DFT results

At the r²SCAN+rVV10 level, CoFeMoO6 in P42nm shows a crystallographic density Dx of 5.68 g cm⁻³ and an E_coh per atom of 5.41 eV atom⁻¹. According to r²SCAN+U, AgMnFeO4 in P2/m, no. 10 has a crystallographic density Dx of 5.11 g cm⁻³ and an E_hull (compound itself excluded from the hull) of 46 meV/atom. According to r²SCAN+U, RbCrCl3 in P4/mbm, no. 127 has a crystallographic density Dx of 3.18 g cm⁻³ and an E_hull (compound itself excluded from the hull) of 6 meV/atom. At the r²SCAN+U level, alpha-GaF3 (NM calculation) shows a crystallographic density Dx of 4.57 g cm⁻³. Measurements on GaF3 (R-3c) find a density of 4.47 g/cm³ (298 K). At the HSEsol level, Nd2Te3 in Pnma shows a crystallographic density Dx of 7.06 g cm⁻³ and an E_hull (compound itself excluded from the hull) of -72 meV/atom. Experiment gives it a density of 7 g/cm³ (orthorhombic, 298 K). According to DFT-r2SCAN, Ni3PbC in Pm-3m, no. 221 has a crystallographic density Dx of 10.95 g cm⁻³, an E_hull (compound itself excluded from the hull) of 225 meV/atom, an E_coh per atom of 4.65 eV atom⁻¹ and a D(EF) of 0.63 per eV per atom. According to DFT-r2SCAN, LiInSiTe4 in I-4 has a crystallographic density Dx of 4.57 g cm⁻³, an E_hull (compound itself excluded from the hull) of 12 meV/atom and an E_coh per atom of 3.01 eV atom⁻¹. According to DFT-PBE, CsKSe in Pnma has a crystallographic density Dx of 3.47 g cm⁻³ and an E_coh per atom of 2.50 eV atom⁻¹. At the r²SCAN+D4 level, PO2Cl3 in P2_1, no. 4 shows a crystallographic density Dx of 2.08 g cm⁻³ and an E_hull (compound itself excluded from the hull) of 183 meV/atom. At the DFT-PBE level, MgBr2 in P-3m1, no. 164 shows a crystallographic density Dx of 3.22 g cm⁻³, an E_hull (compound itself excluded from the hull) of -1509 meV/atom and an E_coh per atom of 2.93 eV atom⁻¹. In experiments on MgBr2 (trigonal, P-3m1), the density is 3.72 g/cm³. According to r²SCAN+D4, HgSi2H6 in P2_1/c, no. 14 has a crystallographic density Dx of 3.35 g cm⁻³ and an E_hull (compound itself excluded from the hull) of 65 meV/atom. According to DFT-r2SCAN, PmBiO3 in Cm, no. 8 has a crystallographic density Dx of 7.89 g cm⁻³ and an E_hull (compound itself excluded from the hull) of 10 meV/atom. At the r²SCAN+U level, Li4CoMn3O8 in C2/m, no. 12 shows a crystallographic density Dx of 4.33 g cm⁻³ and an E_hull (compound itself excluded from the hull) of 43 meV/atom. According to DFT-PBEsol, CoAlSi in Pnma, no. 62 has a crystallographic density Dx of 4.86 g cm⁻³ and a D(EF) of 0.19 per eV per atom. At the DFT-PBE level, LiBiPd2O4 in P4/nmm shows a crystallographic density Dx of 7.60 g cm⁻³, an E_hull (compound itself excluded from the hull) of -58 meV/atom and an E_coh per atom of 4.04 eV atom⁻¹. According to r²SCAN+U, NiCrVO7 in P1, no. 1 has a crystallographic density Dx of 3.59 g cm⁻³ and an E_hull (compound itself excluded from the hull) of 123 meV/atom.